DFT results

compound	space group	case	theory	result	experiment
MgSnI4	P2/m	-	r2SCAN	ρ 4.49 g/cm³; energy relative to competing phases 14 meV per atom; cohesive energy (E$_{coh}$) 2.53 eV per atom	-
hexagonal Mg$_{2}$InN	P6$_{3}$/mmc, hexagonal	-	r2SCAN	ρ 4.35 g/cm³; energy relative to competing phases 55 meV per atom; cohesive energy (E$_{coh}$) 3.22 eV per atom; DOS(E$_{F}$) 0.26 per eV per atom	-
orthorhombic Ti$_{3}$Ni$_{20}$B$_{6}$C	Imm2, orthorhombic	spin-paired calculation	r2SCAN	ρ 7.89 g/cm³; cohesive energy (E$_{coh}$) 5.34 eV per atom; DOS(E$_{F}$) 0.604 per eV per atom	-
WIrAl	F-43m	-	r2SCAN	ρ 12.97 g/cm³; energy relative to competing phases 296 meV per atom; cohesive energy (E$_{coh}$) 6.62 eV per atom; DOS(E$_{F}$) 0.06 per eV per atom	-
GdMoN3	C2/c	-	r2SCAN	ρ 6.54 g/cm³; energy relative to competing phases -85 meV per atom; cohesive energy (E$_{coh}$) 5.88 eV per atom	-
brannerite-type zinc metavanadate	-	-	r2SCAN+U+rVV10	ρ 4.51 g/cm³	ZnV2O6 (C2): density 4350 kg/m³
cassiterite (stannic oxide)	-	-	r2SCAN+rVV10	ρ 6.95 g/cm³; energy relative to competing phases -548 meV per atom; cohesive energy (E$_{coh}$) 5.01 eV per atom	density 7 g/cm³ (cassiterite, synthetic), cohesive energy 4.76 eV per atom (heats of formation)
tetragonal Ca$_{7}$LaW$_{7}$SbO$_{32}$	P$\bar{4}$, tetragonal	-	r2SCAN	ρ 6.17 g/cm³; energy relative to competing phases 17 meV per atom; cohesive energy (E$_{coh}$) 6.32 eV per atom	-